Computed values

formula & space group & functional & result \\
\hline
GdAgTe$_2$ & P-42$_1$m & r2SCAN+rVV10 & compression modulus 45 GPa \\
Sr2Mg2Cd15 & R-3m & r2SCAN & shear modulus G 23 GPa; Young's modulus (Y) 60 GPa \\
Hg2ZnS3 & Cmc21 & r2SCAN & shear modulus G 20 GPa; Young's modulus (Y) 55 GPa \\
Ag$_2$ZnSiSe$_2$S$_2$ & C2 & HSE06 & calculated band-gap energy 1.84 eV \\
Y3AlO6 & Cmc21 & r2SCAN, harmonic & highest phonon frequency calculated with r2SCAN 800 cm⁻¹; lowest wavenumber of the cell-doubling phonons calculated with r2SCAN (negative if imaginary) 75 cm⁻¹; first phonon band gap edge ratio from r2SCAN (upper/lower, 1 when there is no gap) 1.03; harmonic ρc_v(298 K) from r2SCAN 2.412 MJ/(m³·K) \\
Sr$_2$SeS & R-3m & r2SCAN+rVV10 & lattice contribution to the thermal conductivity along a at 300 K (Boltzmann transport, r2SCAN functional) 8.29 W m-1 K-1; BTE-calculated b-direction phonon thermal conductivity κ$_{ph}$ at 300 K in r2SCAN 8.29 W m-1 K-1; κ$_L$ along c at 300 K (r2SCAN-BTE) 8.53 W m-1 K-1; mean free path above which phonons carry half of the heat at 300 K (Boltzmann transport, r²SCAN) 35.7 nm; r2SCAN-BTE orientationally averaged lattice thermal conductivity at 300 K in the isotopically pure limit 8.55 W m-1 K-1; four-phonon contribution to the total scattering rate of heat-carrying phonons at 300 K (BTE, r2SCAN) 9.6 % \\
α-Ta$_5$Si$_3$ & - & r2SCAN & square root of the Fermi-surface average of v_F² 3.05 10⁵ m/s; plasma energy along the a direction 2.33 eV; b-axis plasma energy ħω_p 2.33 eV; c-axis plasma frequency 2.81 eV \\
LaF$_3$ & P6$_3$/mmc & r2SCAN & magnetic moment per atom 0.00 μ_B/atom \\